Simulation summary

With LDA, we obtain for DyPtPb (No. 216) (remark: not the ground state) a net spin moment of 1.69 μB per atom.
With M11, we obtain for C<sub>6</sub>H<sub>8</sub>Cl<sub>6</sub>Cu<sub>2</sub>N<sub>4</sub> (No. 2) (-1.6% equibiaxial strain in (001)) (remark: not the ground state) a net spin moment of 0.08 μB per atom.
Calculations on Rb<sub>2</sub>VBr<sub>2</sub>I<sub>4</sub> (No. 139) with WC yield a net spin moment of 0.11 μB per atom.
With BEEF-vdW, we obtain for MnZn<sub>4</sub>Sn (No. 160) (with the lattice vectors of MnCu<sub>4</sub>Sn) a net spin moment of 0.00 μB per atom.